First-principles data

We ran r2SCAN meta-GGA on polar orthorhombic (Pca21) ZrO2 with Ge on 3.12% of the cation sites and Ti on 3.12% of the cation sites (stress-free, one quasi-random Zr30GeTiO64 cell, uniform polarization reversal with the polar and spacer layers swapping roles) (remark: not checked against measurements) and found that its ferroelectric switching energy barrier is 21.9 meV per formula unit, its energy difference between the reversed and initial states at fixed dopant positions is 0.2 meV per formula unit and its spontaneous polarisation along c, taken as half the switched charge is 44.5 μC/cm2.
When wurtzite-type ZnO with calcium substituted on 8.33% of the cation sites ((0001)-oriented film at +3% biaxial strain, single Zn44Ca4O48 special quasirandom structure, lowest unconstrained polarization-switching path found for 48 formula units) is calculated with r2SCAN meta-GGA (remark: not checked against measurements), the ferroelectric switching energy barrier is 38.6 meV per formula unit.
When ZrO2:(Ge,Sn) in the polar Pca2₁ phase, on 6.25% and 6.25% of cation sites respectively (zero stress, single Zr28Ge2Sn2O64 SQS, homogeneous polarization switching via Pbcm, O ions crossing the cation planes) is calculated with HSE06 on r2SCAN+rVV10 geometries (remark: not checked against measurements), the ferroelectric switching energy barrier is 186.9 meV per formula unit.
When Be and Zr co-doped wurtzite GaN (4.17% and 4.17% of cation sites, respectively) (zero stress, one Ga44Be2Zr2N48 SQS supercell, best unconstrained minimum-energy path found for switching 48 f.u.) is calculated with HSE06 on r2SCAN+rVV10 geometries (remark: not checked against measurements), the ferroelectric switching energy barrier is 103.8 meV per formula unit.
When scandium-doped Hf0.5Zr0.5O2 in the polar Pca2_1 phase, Sc on 12.5% of cation sites with compensating V_O on 3.12% of O sites (uniform switching through the tetragonal structure, (111) film, ε_biax = -2%, one quasirandom Hf14Zr14Sc4O62 cell) is calculated with r2SCAN+rVV10 (remark: not checked against measurements; the polar phase is strongly distorted), the ferroelectric switching energy barrier is 20.7 meV per formula unit, the energy difference between the reversed and initial states at fixed dopant positions is 11.9 meV per formula unit, the spontaneous polarisation along c, taken as half the switched charge is 41.2 μC/cm2 and the spontaneous polarisation normal to the film surface, Ps,⊥ is 24.5 μC/cm2.
We ran DFT-LDA on lutetium-doped ZrO2 in the polar Pca2_1 phase, Lu on 6.25% of cation sites with compensating V_O on 1.56% of O sites (uniform switching through the tetragonal structure, (001) film, ε_biax = -2%, one quasirandom Zr30Lu2O63 cell) (remark: not checked against measurements) and found that its ferroelectric switching energy barrier is 23.4 meV per formula unit, its energy difference between the reversed and initial states at fixed dopant positions is 9.2 meV per formula unit and its spontaneous polarisation along c, taken as half the switched charge is 55.5 μC/cm2.
We ran r2SCAN+rVV10 on wurtzite-type ZnO containing In at 12.5% of cation sites and charge-balancing cation vacancies at 6.25% of cation sites (zero stress, one Zn39In6O48 SQS supercell, best unconstrained minimum-energy path found for switching 48 f.u.) (remark: not checked against measurements) and found that its ferroelectric switching energy barrier is 43.2 meV per formula unit.
When HfO2:(Sc,P) in the polar Pca2₁ phase, on 3.12% and 3.12% of cation sites respectively (mechanically free, single SQS configuration Hf30ScPO64, uniform polarization flip, spacer layers turn polar and polar layers turn into spacers) is calculated with r2SCAN+rVV10 (remark: not checked against measurements; another path to the same state is lower), the ferroelectric switching energy barrier is 87.6 meV per formula unit.
When La-doped, O-deficient Pca2_1 HfO2 with La on 6.25% of cation sites and O vacancies on 1.56% (charge-compensating) plus 1.56% (uncompensated) of the O sites (zero stress, single Hf30La2O62 SQS, homogeneous polarization switching via Pbcm, O ions crossing the cation planes) is calculated with r2SCAN+rVV10 (remark: not checked against measurements; an electronic state is unsure; a structure wasn't relaxed in its final electronic state; sensitive to the k-mesh or electronic state), the ferroelectric switching energy barrier is 133.2 meV per formula unit and the energy difference between the reversed and initial states at fixed dopant positions is -0.3 meV per formula unit.
When ZrO2:(Sr,Ta) in the polar Pca2₁ phase, on 3.12% and 6.25% of cation sites respectively (no applied stress, one quasirandom Zr29Ta2SrO64 supercell, single-domain homogeneous reversal by way of the T phase (P4_2/nmc)) is calculated with r2SCAN+rVV10 (remark: not checked against measurements), the ferroelectric switching energy barrier is 40.6 meV per formula unit, the energy difference between the reversed and initial states at fixed dopant positions is -5.0 meV per formula unit and the spontaneous polarisation along c, taken as half the switched charge is 53.5 μC/cm2.
We ran r2SCAN+rVV10 on wurtzite-type Al0.75Sc0.25N containing Zr at 6.25% of cation sites and charge-balancing cation vacancies at 2.08% of cation sites ((0001)-oriented film at -2% biaxial strain, single Al32Sc12Zr3N48 special quasirandom structure, lowest unconstrained polarization-switching path found for 48 formula units) (remark: not checked against measurements) and found that its ferroelectric switching energy barrier is 70.3 meV per formula unit.
When Mg and Si co-doped wurtzite AlN (8.33% and 8.33% of cation sites, respectively) ((0001)-oriented film at -1% biaxial strain, single Al40Mg4Si4N48 special quasirandom structure, lowest unconstrained polarization-switching path found for 48 formula units) is calculated with r2SCAN meta-GGA (remark: not checked against measurements), the ferroelectric switching energy barrier is 82.9 meV per formula unit.
When Mg and Zr co-doped wurtzite AlN (8.33% and 8.33% of cation sites, respectively) ((0001) thin film, in-plane biaxial strain +2%, one Al40Mg4Zr4N48 quasirandom supercell, homogeneous ferroelectric switching along the path through the planar h-BN-like configuration) is calculated with DFT (PBEsol) (remark: not checked against measurements), the ferroelectric switching energy barrier is 162.9 meV per formula unit, the energy difference between the reversed and initial states at fixed dopant positions is 0.9 meV per formula unit and the spontaneous polarisation along c, taken as half the switched charge is 110.7 μC/cm2.
When ZrO2:(La,Ta) in the polar Pca2₁ phase, on 6.25% and 6.25% of cation sites respectively ((001)-oriented film at +2% biaxial strain, single Zr28La2Ta2O64 special quasirandom structure, lowest unconstrained polarization-switching path found for 32 formula units) is calculated with DFT-LDA (remark: not checked against measurements; the path passes a structure below both polar states; its saddle is one of uniform reversal), the ferroelectric switching energy barrier is 18.3 meV per formula unit.
We ran DFT (PBEsol) on wurtzite-type ZnO with manganese substituted on 25% of the cation sites (zero stress, single Zn36Mn12O48 SQS, homogeneous polarization switching via the nonpolar h-BN-like phase) (remark: not checked against measurements; an electronic state is unsure; a structure has almost no gap, so the k-mesh may be too coarse) and found that its ferroelectric switching energy barrier is 98.4 meV per formula unit and its energy difference between the reversed and initial states at fixed dopant positions is -0.1 meV per formula unit.
When wurtzite AlN with In on 8.33% of the cation sites and Y on 8.33% of the cation sites (stress-free, one quasi-random Al40In4Y4N48 cell, lowest unconstrained path found for polarization reversal in 48 formula units) is calculated with DFT (PBEsol) (remark: not checked against measurements), the ferroelectric switching energy barrier is 80.2 meV per formula unit.
We ran r2SCAN+rVV10 on Mg and W co-doped wurtzite GaN (25% and 8.33% of cation sites, respectively) (zero stress, single Ga32Mg12W4N48 SQS, homogeneous polarization switching via the nonpolar h-BN-like phase) (remark: not checked against measurements) and found that its ferroelectric switching energy barrier is 257.4 meV per formula unit, its energy difference between the reversed and initial states at fixed dopant positions is 18.1 meV per formula unit and its spontaneous polarisation along c, taken as half the switched charge is 126.8 μC/cm2.
When Zn and Hf co-doped wurtzite GaN (8.33% and 8.33% of cation sites, respectively) ((0001) thin film, in-plane biaxial strain 0%, one Ga40Zn4Hf4N48 quasirandom supercell, homogeneous ferroelectric switching along the path through the planar h-BN-like configuration) is calculated with DFT (PBEsol) (remark: not checked against measurements), the ferroelectric switching energy barrier is 428.4 meV per formula unit, the energy difference between the reversed and initial states at fixed dopant positions is 0.7 meV per formula unit and the spontaneous polarisation along c, taken as half the switched charge is 127.4 μC/cm2.
When lanthanum-doped HfO2 in the polar Pca2_1 phase, La on 6.25% of cation sites with compensating V_O on 1.56% of O sites (uniform switching with polar-spacer interchange, (001) film, ε_biax = -2%, one quasirandom Hf30La2O63 cell) is calculated with DFT-LDA (remark: not checked against measurements), the ferroelectric switching energy barrier is 68.5 meV per formula unit, the energy difference between the reversed and initial states at fixed dopant positions is 41.7 meV per formula unit and the spontaneous polarisation along c, taken as half the switched charge is 56.4 μC/cm2.
We ran r2SCAN meta-GGA on wurtzite Zn0.67Mg0.33O with Li on 8.33% of the cation sites and compensating vacancies on 4.17% of the O sites (stress-free, one quasi-random Zn28Mg16Li4O46 cell, lowest unconstrained path found for polarization reversal in 48 formula units) (remark: not checked against measurements) and found that its ferroelectric switching energy barrier is 43.4 meV per formula unit.
When HfO2:(La,P) in the polar Pca2₁ phase, on 3.12% and 3.12% of cation sites respectively (mechanically free, single SQS configuration Hf30LaPO64, uniform polarization flip, spacer layers turn polar and polar layers turn into spacers) is calculated with r2SCAN meta-GGA (remark: not checked against measurements; another path to the same state is lower), the ferroelectric switching energy barrier is 59.8 meV per formula unit.
When ZrO2 in the polar orthorhombic Pca2_1 structure with Y replacing 3.12% and Gd replacing 3.12% of the cations, charge-balanced by vacancies on 1.56% of the O sites (zero stress, single Zr30YGdO63 SQS, homogeneous polarization switching via Pbcm, O ions crossing the cation planes) is calculated with HSE06 on r2SCAN+rVV10 geometries (remark: not checked against measurements), the ferroelectric switching energy barrier is 161.7 meV per formula unit.
When polar orthorhombic (Pca21) ZrO2 with Sn on 6.25% of the cation sites ((111) film at -2% biaxial strain, one quasi-random Zr30Sn2O64 cell, uniform polarization reversal with the polar and spacer layers swapping roles) is calculated with DFT (PBEsol) (remark: not checked against measurements), the ferroelectric switching energy barrier is 31.1 meV per formula unit, the energy difference between the reversed and initial states at fixed dopant positions is 0.0 meV per formula unit and the spontaneous polarisation along c, taken as half the switched charge is 57.7 μC/cm2.
We ran r2SCAN+rVV10 on non-centrosymmetric orthorhombic Pca21 ZrO2 with Se on 3.12% of the anion positions (no applied stress, Zr32O62Se2 supercell, polarity inversion in 32 f.u. via the lowest-energy unconstrained route found) (remark: not checked against measurements) and found that its ferroelectric switching energy barrier is 24.4 meV per formula unit.
We ran HSE06 on r2SCAN+rVV10 geometries on Ca and Si co-doped wurtzite Al0.67Sc0.33N (8.33% and 8.33% of cation sites, respectively) (zero stress, one Al24Sc16Si4Ca4N48 SQS supercell, best unconstrained minimum-energy path found for switching 48 f.u.) (remark: not checked against measurements) and found that its ferroelectric switching energy barrier is 56.5 meV per formula unit.
We ran DFT (PBEsol) on erbium-doped ZrO2 in the polar Pca2_1 phase, Er on 6.25% of cation sites with compensating V_O on 1.56% of O sites (-2% biaxially strained (111) film, disorder represented by a single Zr30Er2O63 SQS, concerted polarization flip via Pbcm as the oxygens pass between cations from one side of their plane to the other) (remark: not checked against measurements) and found that its ferroelectric switching energy barrier is 124.4 meV per formula unit, its energy difference between the reversed and initial states at fixed dopant positions is 7.2 meV per formula unit and its spontaneous polarisation along c, taken as half the switched charge is 65.8 μC/cm2.
When polar orthorhombic (Pca21) Hf0.75Zr0.25O2 with Ga on 12.5% of the cation sites and compensating vacancies on 3.12% of the O sites (stress-free, one quasi-random Hf21Zr7Ga4O62 cell, uniform polarization reversal with the polar and spacer layers swapping roles) is calculated with r2SCAN+rVV10 (remark: not checked against measurements), the ferroelectric switching energy barrier is 62.5 meV per formula unit, the energy difference between the reversed and initial states at fixed dopant positions is 49.6 meV per formula unit and the spontaneous polarisation along c, taken as half the switched charge is 40.5 μC/cm2.
We ran r2SCAN+rVV10 on Hf0.5Zr0.5O2:(Mg,Ta) in the polar Pca2₁ phase, on 3.12% and 6.25% of cation sites respectively (zero stress, single Zr15Hf14Ta2MgO64 SQS, homogeneous polarization switching via Pbcm, O ions crossing the cation planes) (remark: not checked against measurements) and found that its ferroelectric switching energy barrier is 144.3 meV per formula unit, its energy difference between the reversed and initial states at fixed dopant positions is -1.3 meV per formula unit and its spontaneous polarisation along c, taken as half the switched charge is 68.1 μC/cm2.
We ran DFT (PBEsol) on Hf0.5Zr0.5O2 (Pca2₁) ((101)-oriented film at -1% biaxial strain, single Hf16Zr16O64 special quasirandom structure, lowest unconstrained polarization-switching path found for 32 formula units) (remark: not checked against measurements) and found that its ferroelectric switching energy barrier is 52.2 meV per formula unit.
We ran r2SCAN meta-GGA on B and Lu co-doped wurtzite AlN (4.17% and 4.17% of cation sites, respectively) (zero stress, single Al44B2Lu2N48 SQS, homogeneous polarization switching via the nonpolar h-BN-like phase) (remark: not checked against measurements) and found that its ferroelectric switching energy barrier is 261.5 meV per formula unit, its energy difference between the reversed and initial states at fixed dopant positions is -4.7 meV per formula unit and its spontaneous polarisation along c, taken as half the switched charge is 134.4 μC/cm2.
When polar orthorhombic (Pca21) ZrO2 with La on 6.25% of the cation sites and compensating vacancies on 1.56% of the O sites ((001) film at -1% biaxial strain, one quasi-random Zr30La2O63 cell, uniform polarization reversal with the polar and spacer layers swapping roles) is calculated with DFT (PBEsol) (remark: not checked against measurements), the ferroelectric switching energy barrier is 29.3 meV per formula unit, the energy difference between the reversed and initial states at fixed dopant positions is 25.7 meV per formula unit and the spontaneous polarisation along c, taken as half the switched charge is 40.5 μC/cm2.
When Hf0.5Zr0.5O2:(Y,W) in the polar Pca2₁ phase, on 6.25% and 3.12% of cation sites respectively (mechanically free, single SQS configuration Zr15Hf14Y2WO64, uniform polarization flip, spacer layers turn polar and polar layers turn into spacers) is calculated with r2SCAN+rVV10 (remark: not checked against measurements), the ferroelectric switching energy barrier is 45.7 meV per formula unit, the energy difference between the reversed and initial states at fixed dopant positions is 0.5 meV per formula unit and the spontaneous polarisation along c, taken as half the switched charge is 53.0 μC/cm2.